- zinc-blende aluminum phosphide [F-43m, #216], Ta substitutional on Al, net charge +2 e: r²SCAN distance from Ta to P (the 4 nearest P) 2.39 Å, stretching force constant between Ta and P (the 4 nearest P) 11.3 eV/Å²